Calculated properties

Task: estimate the RPBE result for a (110)-oriented surface of AuCaSb (F-43m, #216) (slab: large).
Answer: adsorption energy of OOH by RPBE 2.23 eV

Task: estimate the RPBE result for eta6-Sn4Cu5.
Answer: adsorption energy of OOH by RPBE 3.55 eV

Q: What does RPBE give for PtPd3Se4 (P42/m, #84) (remark: +3.46 eV and +3.86 eV on other faces)?
A: The adsorption energy of OOH by RPBE is 4.198 eV.

Q: What does RPBE give for Pd20Te7 (R-3, #148) (remark: +4.21 eV on another face)?
A: The adsorption energy of OOH by RPBE is 3.91 eV.